DFT results

Within HSE, F on C's site next to vanadium (V, which isn't a vacancy) on Si's site in 4H-SiC [P63mc] (4H polytype, charge 0, spin 1, on the hexagonal site of Si and the quasi-cubic site of C, about Cs symmetry, nucleus: Si with 4 C at 1.85 to 1.91 Å, 3.07 Å from the atom with the most spin, mean of 2 alike) (remark: the isotropic part lacks core polarization) is found to have a smallest-magnitude principal value of the ²⁹Si hyperfine tensor of -10.7 MHz, a ²⁹Si A-tensor principal component of second-largest magnitude of -11.1 MHz and a ²⁹Si A-tensor eigenvalue of greatest magnitude of -13.4 MHz. Within r²SCAN, a Zn atom (bonded to 4 O; to 3 O without the defect; 3.87 Å from the defect) at an O vacancy with one H 3.8 Å away (charge -1; as H on metal; the missing O was bonded to 1 In, 1 Ga and 2 Zn; the metals nearest to the vacant site are Zn at 1.6 Å, In at 1.6 Å, Zn at 2.1 Å, Zn at 2.4 Å and Ga at 2.9 Å) in amorphous In-Ga-Zn oxide (In:Ga:Zn = 1:1:4) (remark: such values missed their lab check; a learned potential made the glass; it may ionize in a larger cell; metals trap two of the electrons, and in HSE06 such forms are almost never as stable as charge +1) is found to have a ⁶⁷Zn quadrupolar coupling constant C_Q of 31.3 MHz and a quadrupolar asymmetry of 0.19. Within B3LYP-D4/C-PCM, the intermediate in the aqueous cleavage of the Si-C bond of Si(OH)2F-CH3 (a cluster model of a low-k organosilicate) by OH⁻ with N(CH3)4⁺ (3 further explicit waters, etchant at 1 mol/L, its parts already together, associative path; at this point: adduct) is found to have a r(Si–C_leaving) of 1.880 angstrom. the second intermediate in the aqueous cleavage of the Hf-O bond of HfF3-OSi(OH)3 (a cluster model of a silicate of Hf) by HF2⁻ (3 further explicit waters, etchant at 1 mol/L, a path on which the metal first binds the new group; at this point: with the bond whole and a new group other than water on the metal) was studied in ωB97M-V/SMD//B3LYP-D4, where its Wiberg index of the scissile Hf–O bond to the leaving group equals 0.64 and its IAO charge q(O) of the leaving atom equals -1.00 e. an O vacancy adjacent to the Si(001)/SiO₂ interface in model 3 (0.1 Å into the amorphous SiO2 from interface 1, total charge 0, reaction: Si-Si + H2O → Si-OH + H-Si) was studied in HSE (remark: one path at one site in one model; not checked against measurements), where its energy of the initial state with respect to the neutral site plus free H₂O equals 0.37 eV, its energy at the top of the minimum-energy path relative to the unreacted neutral site and isolated H₂O equals 2.11 eV and its final-state energy relative to the isolated neutral site and gas-phase H₂O equals -0.31 eV. the reaction Mo(CH3NCH2)* → Mo* + CH3NCH2* on Mo/Si-terminated tetragonal MoSi2(110) was studied in r2SCAN+rVV10//rev-vdW-DF2 (remark: this method puts whole depositions too far uphill), where its energy of reaction with all species adsorbed separately equals -0.05 eV. Within r²SCAN, an O atom (bonded to 1 In and 2 Ga; 2.52 Å from the defect) at interstitial H (charge -1; as a hydroxyl; nearest metals Ga at 2.4 Å, Ga at 2.5 Å, Ga at 2.7 Å, Ga at 2.8 Å and In at 3.2 Å) in amorphous oxide of In and Ga in the atomic ratio 1:2 (remark: such values missed their lab check; a learned potential made the glass; it may ionize in a larger cell; metals trap two of the electrons, and in HSE06 such forms are almost never as stable as charge +1) is found to have a C_Q (e²qQ/h) of ¹⁷O of 5.63 MHz and a quadrupolar asymmetry of 0.42. Within rev-vdW-DF2, attack of O* on Pt(acac)* forming Pt(CH₃C(O)CHC(CH₂)O)* and OH* on platinum (111) (acac: acetylacetonate) (remark: this method puts whole depositions too far uphill) is found to have an energy of reaction with all species adsorbed separately of -0.21 eV. gaseous VO(N(CH3)2)Cl2 was studied in ωB97X-D3(BJ), where its molecular dipole moment equals 4.99 D. Within HSE06 ΔSCF on r2SCAN+rVV10 geometries, a C atom (in C2H6N; bonded to 3 H and N; one of 2 alike) of the adsorbed product of the step ZrCp(NMe2)3 → Zr(C5H5)(NMe2)2* + NMe2* on clean (101̄0) surface of wurtzite ZnO (coverage 0.75 per nm²) (remark: not checked against measurements; the product may have lower forms) is found to have a ΔEB(C 1s) vs. gas-phase CpZr[N(CH3)2]3 (C bonded to 3 H and N) of -0.68 eV. Within ωB97M-V//ωB97X-D3(BJ), the gas-phase protolysis Ga(C2H5)3 + CH3C(O)OH → Ga(CH3C(O)O)(C2H5)2 + C2H6 is found to have a heat of reaction ΔH at 298 K of -169.5 kJ/mol, a Gibbs free energy of reaction at 100 °C and 1 bar of -155.9 kJ/mol, a Gibbs free energy of reaction at 200 °C and 1 bar of -152.5 kJ/mol, a Gibbs free energy of reaction at 300 °C and 1 bar of -149.0 kJ/mol and a Gibbs free energy of reaction at 400 °C and 1 bar of -145.5 kJ/mol. Within r2SCAN+rVV10, Mo on Cd's site in Mg3CdTe4 [P-43m] (an ordered alloy) is found to have a nearest-neighbour distance dNN of Mo (neighbour: Te), charge +1 of 2.73 angstrom, a distance of the Mo atom from the lattice site, charge +1 of 0.14 angstrom, a nearest-neighbour distance dNN of Mo (neighbour: Te), charge -1 of 2.86 angstrom and a distance of the Mo atom from the lattice site, charge -1 of 0.02 angstrom. Within PBEsol on r2SCAN+rVV10 geometries, a free-standing (001) film of 2 cation layers cut from tetragonal (P42/nmc) Hf0.5Zr0.5O2 (indexed on a 3.6 × 3.6 × 5.2 Å cell, Hf and Zr in alternate planes, with 2 H2O taken up on each face per 26 Å² cell) (remark: the same calculation in r2SCAN+rVV10 missed its lab check; it may have no barrier to the lower form; the bare film was held to its symmetry; only metastable) is found to have an energy of adsorption on the initially bare film, per H₂O (negative when energetically favoured) of -1.112 eV. A suspended (010)-oriented film, 0.64 nm in thickness, of Cu-Al compound Cu₃Al [Pmmn] (with the a axis shorter than b, 5 atomic layers, both faces Al/Cu-terminated, 300 K, current along [001]) was studied in RPBE on rescaled r2SCAN geometries (remark: not checked against measurements), where its ballistic Landauer conductance per unit width at μ − EF = -0.2 eV equals 7.95 G₀/nm, its ballistic Landauer conductance per unit width at μ − EF = -0.1 eV equals 8.14 G₀/nm, its ballistic Landauer conductance per unit width at μ − EF = +0.1 eV equals 7.50 G₀/nm and its ballistic Landauer conductance per unit width at μ − EF = +0.2 eV equals 8.06 G₀/nm. Within r2SCAN+rVV10 on rev-vdW-DF2 geometries, an ordered monolayer of the phosphonic acid C11H23O3P (R-PO(OH)2 → RPO3H* + H*, R = undec-10-enyl, H* on a surface anion) on bare TiO₂(110) in the rutile structure (2.61 molecules per nm², 1 per cell) (remark: this kind of calculation missed its lab check; sensitive to the slab's thickness; such changes were mostly too negative) is found to have a coating-induced vacuum level shift without band bending of -1.02 eV. Within harmonic transition-state theory on r2SCAN+rVV10//rev-vdW-DF2, the reaction H₂* → 2 H* on Ru(0001) precovered with 2.5 MeCp per nm² (1.59 nm² cell) (remark: the same calculation in rev-vdW-DF2 missed its lab check on clean surfaces' barriers) is found to have a base-10 logarithm of the per-site reverse rate constant in s⁻¹ at 300 °C and unit coverages of 5.9 and a decadic logarithm of the reactive sticking coefficient at 300 °C in the absence of blocking by the layer of 0.0. the reactant complex for gas-phase abstraction from TiBr₄ by GeH₃ to give TiBr₃ and GeH₃Br (doublet) was studied in ωB97M-V//ωB97X-D3(BJ) (remark: not checked against measurements), where its ΔH(298 K) relative to separated reactants equals -4.6 kJ/mol. A C atom (in a molecule with no bond to the surface; bonded to 3 H and O; one of 3 alike) of intact adsorbed Si(nPr)(OMe)3 on (0001) surface of β-Si₃N₄ with NH₂ and NH coverages of 6.0 and 6.0 nm⁻² (coverage 0.67 per nm²) was studied in r2SCAN on r2SCAN+rVV10 geometries, where its Bader atomic charge q(C) in the electronic ground state equals 0.48 e, its Bader charge on C in the core-hole state, including the charge of the hole equals -0.57 e, its extra electrons in the adsorbate's Bader volumes with the core hole relative to the ground state (overestimate of charge transfer) equals 0.05 and its range (max − min) of C 1s shifts over like atoms in the initial-state approximation equals 0.29 eV. Within ωB97M-V//ωB97X-D3(BJ), the reactant complex of the gas-phase ligand exchange Cu(dmap)2 + Al(CH3)3 → Cu(dmap)(CH3) + Al(dmap)(CH3)2 (doublet; dmap: 1-dimethylamino-2-propoxide) (remark: not checked against measurements) is found to have a ΔH(298 K) relative to separated reactants of -152.3 kJ/mol. an isolated Pb adatom on Fe(100) was studied in transition-state theory on RPBE (remark: the same calculation in r2SCAN+rVV10 missed its lab check on barriers), where its surface-diffusion hop rate per path, lowest-barrier direction, 25 °C equals 960000 s⁻¹, its surface-diffusion hop rate per path, lowest-barrier direction, 100 °C equals 1.9e+07 s⁻¹, its surface-diffusion hop rate per path, lowest-barrier direction, 250 °C equals 5.6e+08 s⁻¹ and its surface-diffusion hop rate per path, lowest-barrier direction, 400 °C equals 3.7e+09 s⁻¹. Within HSE, B on Ga's site next to P on N's site in wurtzite GaN [P63mc] (charge +1, spin 1/2, about Cs symmetry, nucleus: Ga with 4 N at 1.93 to 2.00 Å, 4.37 Å from the atom with the most spin, mean of 2 alike) (remark: this charge is never the stable one; the isotropic part lacks core polarization) is found to have a ⁶⁹Ga isotropic hyperfine coupling of -21.6 MHz and a b(⁶⁹Ga) (axial hf term, A∥ = a + 2b) of 2.61 MHz. A substitutional antimony impurity at the niobium site (SbNb) in niobium mononitride [P6̄m2] (rich limits set by the pure elements or spontaneous vacancies, ignoring other compounds) was studied in r²SCAN (remark: not checked against measurements), where its defect formation energy of dissolved Sb, Nb-rich chemical potentials, bulk Sb reference equals 5.79 eV and its defect formation energy of dissolved Sb, N-rich chemical potentials, bulk Sb reference equals 3.13 eV. Within r²SCAN, an O atom (bonded to 3 In and 1 Zn; 3.54 Å from the defect) at an O vacancy with one H 2.0 Å away (charge -1; as H on metal; the missing O was bonded to 3 In; the metals nearest to the vacant site are In at 1.7 Å, In at 1.7 Å, In at 2.2 Å, Ga at 3.6 Å and Ga at 3.6 Å) in amorphous In-Ga-Zn oxide (In:Ga:Zn = 3:1:2) (remark: such values missed their lab check; a learned potential made the glass; metals trap two of the electrons, and in HSE06 such forms are almost never as stable as charge +1) is found to have a C_Q (e²qQ/h) of ¹⁷O of -1.62 MHz and a quadrupolar asymmetry of 0.78. A substitutional nickel impurity at the yttrium site (NiY) in C-type yttria (charge -2, spin 1/2, on the Y site with 6 O at a mean 2.28 Å, about C1 symmetry, nucleus: O with 3 Y at 2.16 to 2.22 Å, 2.95 Å from the atom with the most spin) was studied in DD-PBE0 on HSE06 geometries, where its isotropic part of the ¹⁷O hyperfine tensor equals -4.55 MHz, its anisotropic ¹⁷O hyperfine coupling constant b (A∥ = a + 2b) equals -1.96 MHz, its ¹⁷O quadrupole coupling constant equals -0.89 MHz and its net spin within the atom's Voronoi cell equals 0.010 electrons. Co on La's site in hexagonal La2O3 [P-3m1] (charge 0, spin 2, about Cs symmetry, nucleus: La with 7 O at 2.36 to 2.73 Å, 3.9 Å from the atom with the most spin, mean of 2 alike) was studied in DD-PBE0 on HSE06 geometries, where its net spin within the atom's Voronoi cell equals 0.004 electrons. The nearest metal to an H on metal at an O vacancy holding one H (charge -1; with two electrons trapped on metals) in amorphous InGaZnO4 (cooled at 3 K/ps) was studied in LAK on r2SCAN geometries (remark: such values missed their lab check, which had only other elements; a learned potential made the glass; some sites may ionize in a larger cell; most sites are probably less stable than at charge +1), where its absolute value of C_Q(¹¹⁵In), averaged over 6 In-occupied sites equals 280 MHz, its ¹¹⁵In nuclear quadrupole coupling constant C_Q (absolute value, minimum over 6 indium sites) equals 169 MHz, its largest absolute ¹¹⁵In quadrupole coupling constant C_Q among 6 sites where the atom is In equals 353 MHz and its 1σ variation over 6 In sites in the unsigned ¹¹⁵In NMR quadrupolar coupling C_Q equals 67 MHz. Within r2SCAN with half a core hole, an O atom (of a hydroxyl; neighbours Zn at 2.01 Å (which has 4 O), Zn at 2.08 Å (4 O), Zn at 2.14 Å (5 O); H at 0.974 Å; 0.97 Å from the defect) at interstitial H (charge +1; as a hydroxyl; nearest metals Zn at 2.5 Å, Zn at 2.5 Å, Zn at 2.5 Å, Zn at 2.6 Å and Zn at 2.8 Å) in amorphous 5:1:6 indium-gallium-zinc oxide (1 eV broadening, energy scale calibrated to ZnO's measured peak) (remark: such values missed their lab check; a learned potential made the glass; includes a lasting rearrangement of the glass) is found to have an oxygen K-edge XAS onset (0.25 Mb cross-section threshold) of 534.36 eV, a center of gravity of the O K-edge absorption from 528 to 548 eV of 539.80 eV and an O K-edge absorption peak energy (single peak) of 539.1 eV. Within HSE06 on r2SCAN geometries, interstitial Cu at the As core of the perfect 60° dislocation in GaAs [F-43m] (Burgers vector 1/2⟨110⟩, line along ⟨110⟩, glide plane (111), core structure: glide set, with a 5/7 ring and a single period, one defect per 16.0 Å of line) (remark: not checked against measurements) is found to have a ground-state charge of the core-segregated defect with EF at the middle of the band gap of 1 e and a most stable charge state in the bulk with the Fermi level at mid-gap of 1 e. Within GGA-PBEsol, the band of the S-H stretch of hydrogen-bonded SH2 bonded to Zn (the lower in wavenumber of 2 such; one mode per cell) on (110) face of zinc-blende ZnS covered with one H₂S per outermost zinc atom, with one in three molecules dissociated into SH and H (1.2 nm² cell) (remark: not checked against measurements) is found to have an infrared band strength per cell for out-of-plane polarisation of 0.6 km/mol. Within HSE06 + one-dimensional multiphonon theory, a substitutional iron impurity at the zirconium site (FeZr) in m-zirconium dioxide (net spin 5 μB at charge +1 and 4 μB at charge 0) (remark: the spin is unsure; the host also self-traps holes; from an extrapolated curve; near or past the s-wave limit, so it only shows fast capture; such values missed their lab check badly, and real capture can be far faster) is found to have a hole capture cross section by direct multiphonon emission at 300 K for the defect in charge state 0 of 1.4e-14 cm², a hole capture cross section by direct multiphonon emission at 150 K for the defect in charge state 0 of 1.7e-14 cm², a hole capture cross section by direct multiphonon emission at 450 K for the defect in charge state 0 of 1.3e-14 cm², a nonradiative hole capture coefficient at 300 K, direct multiphonon emission, for a centre initially in charge state 0 of 9.2e-08 cm³/s and a thermal activation energy of σp near 300 K, hole capture by the defect in charge state 0 of -0.01 eV. A C atom (in C2H6N; bonded to 3 H and N; one of 2 alike) of reacted Ta(NMe2)5 (split into C8H24N4Ta (on Al and O) and C2H6N (on Al)) on bare α-Al2O3(0001) (coverage 0.73 per nm²) was studied in r2SCAN ΔSCF on r2SCAN+rVV10 geometries (remark: not checked against measurements; other products may be lower), where its C 1s CLS relative to the C bound to 3 H and N in gas-phase PDMAT equals -0.71 eV and its initial-state part of the C 1s shift (relative to C bonded to 3 H and N in gaseous Ta(NMe2)5) equals -0.11 eV. the Si dangling bond with one Ge, one O and one Si neighbour near the interface of HfO₂/SiO₂ on (001)-oriented Si₀.₇₅Ge₀.₂₅ strained to Si (0.6 Å into the Si0.75Ge0.25 from interface 1, the upper (001) face of Si0.75Ge0.25 against SiO2, total charge 0, reaction: Si• + H2O → Si-OH + H) was studied in r²SCAN (remark: one path at one site in one model; the released atom ends up bonded, not free; an end point may not be fully relaxed; not checked against measurements), where its relative energy of the transition state (zero: separated neutral dangling bond and H₂O gas molecule) equals 0.24 eV.